Calculated properties

| Formula | Symmetry | System | Functional | Remark | Result |
|---|---|---|---|---|---|
| neutral complex [ReO3F(H2O)2] in water | - | octahedral, S = 0 | ωB97M-V/SMD//B3LYP-D4 with 12 explicit outer waters | - | total intrinsic atomic orbital (IAO) charge on the outer waters 0.23 e |
| O-deficient Al-doped monoclinic Hf0.5Zr0.5O2 (P21/c), 6.25% of cations replaced by Al, 1.56% of O sites vacant to balance the dopant and 1.56% more vacant and uncompensated | - | fully relaxed, single Hf15Zr15Al2O62 SQS | r2SCAN+rVV10 | - | mass density 7.717 g/cc; effective frequency of the polar phonons 351 cm⁻¹ |
| a (001) superlattice of rutile TiO2 and SnO2 | - | 3 and 1 cation planes in turn, stress-free | r2SCAN+rVV10 | not checked against measurements | relative energy vs. 0.75 rutile TiO2 + 0.25 rutile SnO2 71.2 meV per formula unit |
| HfO2(-111) (monoclinic, hydroxylated, 2.3 terminal OH nm⁻² + 2.3 bridging OH nm⁻²) | - | C atom (bonded to 3 H and C) of intact adsorbed BuPO3H2, θ = 0.76 nm⁻² | r2SCAN ΔSCF on r2SCAN+rVV10 geometries | its lab check passed, but had no case like this; at best metastable, as a reacted form is lower | C 1s XPS binding energy referred to the vacuum level of the surface before adsorption and calibrated to a single measured peak 289.70 eV |
| silicon monovacancy on the mixed rhodium–silicon termination of MnP-type RhSi(101) | - | topmost atoms moved to the most favorable positions found, as-cut periodicity retained | PBEsol + transition-state theory with r2SCAN vibrations | the same calculation in r2SCAN missed its lab check on pure metals' adatoms; a lower path may exist | log10 of the in-plane defect diffusivity perpendicular to [010] in cm²/s at 300 °C -24.9; log10(δD_s / cm³ s⁻¹) at 100 °C across [010], stoichiometric crystal -60.0; log10(δD_s / cm³ s⁻¹) at 300 °C across [010], stoichiometric crystal -41.8; log10(δD_s / cm³ s⁻¹) at 400 °C across [010], stoichiometric crystal -36.8 |
| gas-phase reaction InH2(NHMe) → InH3 + HN=CH2 | - | - | transition-state theory on r2SCAN-D4//PBE0-D3(BJ) | not checked against measurements; the saddle lies below the separated products | base-10 logarithm of the high-pressure limiting rate constant (in s⁻¹) at 200 °C -1.6; base-10 logarithm of the high-pressure limiting rate constant (in s⁻¹) at 300 °C 1.0; base-10 logarithm of the high-pressure limiting rate constant (in s⁻¹) at 400 °C 2.8 |
| a single Mo adatom on Ru(0001) with Ag in a quarter of its top layer | - | - | r2SCAN+rVV10 | not checked against measurements; the slab's magnetism may be an artefact; the added element's arrangement is assumed | E_a for exchange with a surface atom 2.113 eV |
| HNMe2 adsorbed on amorphous SiO2 with 4.1 Si-CH3 per nm² | - | coverage 0.69 per nm², intact | RPBE-D3//r2SCAN+rVV10 | not checked against measurements; one small patch, and a learned potential made the glass | adsorption energy (negative if bound) -0.50 eV |
| 4H-SiC | P63mc | interstitial Fe, net spin 2 μB at charge +2 and 3 μB at charge +1, in a metastable form at charge +2 | HISS | a lower electronic state was found | offset ΔQ of the potential energy curve minima for charge states +2 and +1 1.01 amu^½ Å; max. atomic displacement, +2/+1 0.09 Å |
| beta-Ga2O3 | C2/m | Pt on Ga's site, on the Ga site with 6 O neighbours at a mean 2.00 Å, net spin 0 μB at charge +1 and 1 μB at charge 0 | DFT (r2SCAN) | the host also self-traps holes; such values missed their lab check | emission linewidth at 0 K for hole capture by the 0 charge state 0.60 eV |
| gas-phase electron-impact dissociative ionization e + OCH2CF3 → CF3CHO⁺ + H + 2e | - | parent molecule: 2,2,2-trifluoroethoxyl radical | PBE0-D3(BJ)//ωB97X-D3(BJ) | not checked against measurements | thermodynamic threshold (T = 0 K) 12.04 eV |
| amorphous In-Zn oxide (In:Zn = 1:1) | - | In atom (neighbours O at 2.08, 2.18, 2.22 and 2.24 Å; H at 1.80 Å; nearest metal Zn at 3.00 Å; 1.8 Å from the defect) at an O vacancy holding two H (charge 0; as two H on metals; the missing O was bonded to 2 In and 1 Zn; nearest metals Zn at 1.9 Å, In at 2.0 Å, In at 2.1 Å, In at 3.1 Å and In at 3.4 Å) | LAK on r2SCAN geometries | such values missed their lab check, which had only other elements; a learned potential made the glass; includes a lasting rearrangement of the glass | indium-115 quadrupolar coupling C_Q -227 MHz; EFG tensor asymmetry 0.16 |
| a-In–Ga–Zn–O with cation ratio In:Ga:Zn = 5:1:6 | - | O atom (bonded to 2 In, 1 Ga and 1 Zn; 3.62 Å from the defect) at interstitial H (charge +1; as a hydroxyl; nearest metals Zn at 2.5 Å, Zn at 2.6 Å, In at 2.6 Å, In at 2.6 Å and In at 2.8 Å) | HSE06 on r2SCAN geometries | such values missed their lab check; a learned potential made the glass; the sign means little, as η is near 1 | ¹⁷O quadrupolar coupling constant C_Q -2.44 MHz |
| a-InGaZnO4 model prepared by cooling at 270 K/ps | - | In atom (neighbours O at 2.07, 2.10, 2.15 and 2.29 Å; nearest metal Zn at 3.16 Å; 2.15 Å from the defect) with the most spin in its sphere at an O vacancy (charge +1; the missing O was bonded to 2 In and 1 Zn; nearest metals Zn at 1.9 Å, In at 2.2 Å, In at 2.5 Å, Zn at 2.8 Å and Zn at 3.1 Å) | LAK on r2SCAN geometries | not checked against measurements; a learned potential made the glass; the isotropic part lacks core polarization; this form is never the stable one in HSE06 | ¹¹⁵In Fermi contact hyperfine coupling 2949 MHz; smallest-magnitude principal value of the ¹¹⁵In hyperfine tensor 2872 MHz; intermediate-magnitude principal value of the ¹¹⁵In hyperfine tensor 2876 MHz; ¹¹⁵In hyperfine coupling tensor principal component (largest in magnitude) 3098 MHz |
| gas-phase dissociative ionization e⁻ + Mg(OH)(OiPr) → Mg(OiPr) + OH⁺ + 2 e⁻ | - | - | r2SCAN-D4//ωB97X-D3(BJ) | not checked against measurements | thermodynamic threshold (T = 0 K) 17.41 eV |
| TaN(100) (cubic, clean, distorted) | - | F atom (bonded to Mo; 3.4 Å above the adsorbate-free surface's top heavy atom) of intact adsorbed MoF6, θ = 0.65 nm⁻² | RPBE ΔSCF on r2SCAN+rVV10 geometries | its lab check passed, but had no case like this; the thin slab distorts; the surface is metastable, as it has a lower form; the slab is probably too thin, so it may be 0.4 eV off; at best metastable, as a reacted form is lower | Fermi-referenced F 1s XPS binding energy calibrated to a single measured peak 682.85 eV |